Simulation summary

spinel magnesium orthogermanate
functional: DFT-r2SCAN
fixed-lattice el-ph contribution to dE_g/dT at 300 K: -0.61 meV/K
electron-phonon zero-point renormalization of the band gap (fixed lattice): -539 meV
electron-phonon renormalization of the band gap at 300 K (fixed lattice): -623 meV

CuB4O7 in Cmcm, at 600 K
functional: DFT-r2SCAN
phonon frequency at 50% of cumulative κ_lat (grain size 100 nm): 175 1/cm
phonon frequency at 90% of cumulative κ_lat (grain size 100 nm): 619 1/cm

MgAuO2 in Cmmm
functional: DFT-r2SCAN
average phonon frequency of the Mg atoms: 291 1/cm
average phonon frequency of the Au atoms: 137 1/cm
average phonon frequency of the O atoms: 435 1/cm

CoNiSi4 in R-3m
functional: DFT-r2SCAN
resistivity ρ_a at T = 300 K: 6.3 μΩ-cm
resistivity ρ_c at T = 300 K: 6.6 μΩ-cm

MnSO3 in R-3, at 600 K
functional: r2SCAN+U
phonon frequency at 50% of cumulative κ_lat (grain size 100 nm): 54 1/cm
phonon frequency at 90% of cumulative κ_lat (grain size 100 nm): 168 1/cm

TiZnCu₂S₄ in I4̄2m
functional: r2SCAN + spin-orbit coupling
remark: The undoped crystal's own electrons and holes change the coefficient by 10 μV/K or more up to 10¹⁸ per cm³ at 600 K and up to 10¹⁹ at 900 K, and the second set's often at heavier doping and lower temperature too. Those values, of which some even have their sign reversed, hang on the gap, and on giving electrons and holes the same relaxation time. r2SCAN usually makes a gap too narrow. HSE06 gives these bands a gap of 1.64 eV
σ_aa/τ at zero doping and T = 600 K: 0.0084 ×10¹⁸ per Ω m s
σ_aa/τ at zero doping and T = 900 K: 0.17 ×10¹⁸ per Ω m s
ratio of c-axis electrical conductivity to relaxation time at 600 K without doping: 0.0026 ×10¹⁸ per Ω m s
ratio of c-axis electrical conductivity to relaxation time at 900 K without doping: 0.054 ×10¹⁸ per Ω m s

Ca2MgSb2 in Cmc21, holes
functional: HSE06 + spin-orbit coupling
thermopower at 900 K for a doping level of 1e+18 cm⁻³: 484 μV/K
thermopower at 900 K for a doping level of 1e+19 cm⁻³: 338 μV/K
thermopower at 900 K for a doping level of 1e+20 cm⁻³: 171 μV/K
thermopower at 900 K for a doping level of 1e+21 cm⁻³: 64 μV/K

PbO2 in C2/m, electrons
functional: HSE06 + spin-orbit coupling
thermopower at 600 K for a doping level of 1e+18 cm⁻³: -371 μV/K
thermopower at 600 K for a doping level of 1e+19 cm⁻³: -184 μV/K
thermopower at 600 K for a doping level of 1e+20 cm⁻³: -57 μV/K

MgBaSi in P4/nmm, holes
functional: HSE06 + spin-orbit coupling
thermopower at 300 K for a doping level of 1e+18 cm⁻³: 14 μV/K
thermopower at 300 K for a doping level of 1e+19 cm⁻³: 14 μV/K
thermopower at 300 K for a doping level of 1e+20 cm⁻³: 18 μV/K
thermopower at 300 K for a doping level of 1e+21 cm⁻³: 24 μV/K

FeSbF4 in C2/m
functional: r2SCAN+U
remark: has imaginary modes; may be too low, without LO-TO splitting
phonon cutoff frequency: 515 1/cm

VSr₃N₃ in Cmcm
functional: DFT-r2SCAN
phonon cutoff frequency: 789 1/cm
highest zone-center longitudinal optical phonon frequency: 788 1/cm
average phonon frequency ⟨ω⟩: 273 1/cm
Debye temperature from the mean lattice vibrational frequency: 523 K
largest frequency gap in the phonon band structure: 230 1/cm
zero-point energy: 50.7 meV atom⁻¹

calcium zinc oxysulfide in P6₃mc
functional: DFT-r2SCAN
largest linear electro-optic coefficient: 3.12 pm/V
(n³r)_max: 25.3 pm/V
maximum electro-optic figure of merit n³r/ε (ε along the field): 2.45 pm/V

Ba₂GeSe₂S₂ in P2₁/m
functional: DFT-HSE06
high-frequency dielectric constant: 4.90
refraction index: 2.21
birefringence magnitude: 0.061
below-gap reflectance: 0.143
electronic polarizability: 27.4 Å³ per formula unit

C4H7N8NaO3 in P-1, electrons
functional: HSE06 + spin-orbit coupling
(S²σ/τ)_max at T = 300 K: 7.9 ×10¹⁰ W/(m K² s)
(S²σ/τ)_max at T = 600 K: 11 ×10¹⁰ W/(m K² s)
(S²σ/τ)_max at T = 900 K: 12 ×10¹⁰ W/(m K² s)

VSc₂CaO₆ in P1, evaluated at temperature T = 600 K
functional: r2SCAN+U
a-axis κ_ph within one 100 nm crystallite: 2.9 W/(m·K)
single-grain lattice thermal conductivity κ_l (b axis, 100 nm grain): 2.8 W/(m·K)
c-axis κ_ph within one 100 nm crystallite: 2.7 W/(m·K)

CdBaPF in P4/nmm
functional: HSE06 + spin-orbit coupling
S_undoped(900 K): -367 μV/K

CsCl-type CoSi in Pm-3m
functional: DFT-r2SCAN
root-mean-square displacement of Co along one axis at 0 K: 0.038 angstrom
root-mean-square displacement of Si along one axis at 0 K: 0.046 angstrom

MnSnO4 in I-4m2, at 300 K
functional: r2SCAN+U
cubic anharmonic force as a percentage of the harmonic force at classical thermal displacements: 14
percentage contribution of four-phonon processes to the scattering of heat-carrying phonons: 8
percentage contribution of tunneling to thermal conductivity: 2

dissakisite-(La) (CaLaMgAl₂Si₃O₁₃H), evaluated at temperature T = 600 K
functional: DFT-r2SCAN
cubic anharmonic force as a percentage of the harmonic force at classical thermal displacements: 19
percentage contribution of four-phonon processes to the scattering of heat-carrying phonons: 15
percentage contribution of tunneling to thermal conductivity: 46

Sr₄NaB₃N₆ in Im3̄m
functional: DFT-r2SCAN
shortest B–N distance: 1.34 angstrom
shortest Na–N distance: 2.43 angstrom
shortest Sr–N distance: 2.72 angstrom

RhAg₂F₈ in C2/m
functional: PBEsol+U
ε_s: 8.6

scandium sesquisulfide in P3̄m1, evaluated at temperature T = 300 K
functional: r2SCAN+rVV10
upper cut-off frequency enclosing 50% of the integrated spectral thermal conductivity κ(ω): 64 1/cm
upper cut-off frequency enclosing 90% of the integrated spectral thermal conductivity κ(ω): 161 1/cm

cubic potassium silicofluoride in Fm3̄m, holes
functional: HSE06 + spin-orbit coupling
remark: The holes are so heavy that they may hop rather than move in bands, which the calculation assumes
thermopower at 900 K for a doping level of 1e+18 cm⁻³: 910 μV/K
thermopower at 900 K for a doping level of 1e+19 cm⁻³: 712 μV/K
thermopower at 900 K for a doping level of 1e+20 cm⁻³: 514 μV/K
thermopower at 900 K for a doping level of 1e+21 cm⁻³: 314 μV/K

NdNaO₂ in I4₁/amd
functional: DFT-r2SCAN
remark: 4f levels left out
E_above_hull: 0.0 meV atom⁻¹
mass density: 5.36 g cm⁻³